Computed values

Q: What does SevenNet-0 (machine-learned potential) give for monoclinic Cs4HFBr2 [P2/m, no. 10]?
A: The modulus of rigidity (Hill average) is 6.68 GPa, the VRH Young's modulus is 17.06 GPa, the highest Gamma-point phonon wavenumber of the calculated cell is 483.4 cm-1, the ν_VRH is 0.277, the vL (polycrystal) is 2.459 km/s and the speed of sound (shear waves, polycrystal) is 1.365 km/s.

Task: estimate the PET-OMat-S (machine-learned potential) result for orthorhombic intermetallic Ta2W3Mo [Amm2, no. 38].
Answer: modulus of rigidity (Hill average) 95.63 GPa, VRH Young's modulus 254.7 GPa, highest Gamma-point phonon wavenumber of the calculated cell 229.6 cm-1, energy relative to the composition-weighted average of W5Mo and Ta5Mo in their Cmmm forms -84.44 meV atom⁻¹, ν_VRH 0.332 and vL (polycrystal) 4.765 km/s

Q: What does PET-MAD-S 1.6 (machine-learned potential) give for cubic Ti6SiAs [Pm-3, no. 200]?
A: The modulus of rigidity (Hill average) is 54.39 GPa, the VRH Young's modulus is 140.7 GPa, the elastic constant C11 is 202.2 GPa, the elastic constant C12 is 69.30 GPa, the elastic constant C44 is 47.57 GPa and the ν_VRH is 0.293.

Task: estimate the PET-MAD-S 1.6+D3(BJ) (machine-learned potential) result for rhombohedral Na3Sc2AlSb3H3 [R3, no. 146] (remark: doubtful: the cell is unstable against strain in DFT).
Answer: modulus of rigidity (Hill average) 10.96 GPa, VRH Young's modulus 30.14 GPa, elastic constant C11 68.32 GPa, elastic constant C12 59.14 GPa, elastic constant C13 15.83 GPa and elastic constant C33 58.46 GPa

Task: estimate the PET-OMat-S (machine-learned potential) result for rhombohedral InAl4P5 (indium aluminum phosphide) [R3m, no. 160].
Answer: modulus of rigidity (Hill average) 43.43 GPa, VRH Young's modulus 109.7 GPa, elastic constant C11 141.8 GPa, elastic constant C12 48.26 GPa, elastic constant C13 39.71 GPa and elastic constant C33 155.5 GPa

Task: estimate the PET-OMAD-S (machine-learned potential) result for cubic calcium chloride (CaCl2) [Fm-3m, no. 225].
Answer: modulus of rigidity (Hill average) 14.71 GPa, VRH Young's modulus 39.58 GPa, ΔE relative to Pnnm 24.63 meV atom⁻¹, ν_VRH 0.345, vL (polycrystal) 4.949 km/s and speed of sound (shear waves, polycrystal) 2.408 km/s

Q: What does SevenNet-l3i5 (machine-learned potential) give for cubic Zr3TiO (zirconium titanium oxide) [Pm-3m, no. 221]?
A: The modulus of rigidity (Hill average) is 28.92 GPa, the VRH Young's modulus is 81.08 GPa, the elastic constant C11 is 170.5 GPa, the elastic constant C12 is 121.5 GPa, the elastic constant C44 is 32.31 GPa and the ν_VRH is 0.402.

Q: What does MACE-MPA-0 (machine-learned potential) give for Nb2AuC [R-3m]?
A: The modulus of rigidity (Hill average) is 56.62 GPa, the VRH Young's modulus is 148.9 GPa, the elastic constant C11 is 221.7 GPa, the elastic constant C12 is 87.62 GPa, the elastic constant C13 is 96.29 GPa and the elastic constant C33 is 205.3 GPa.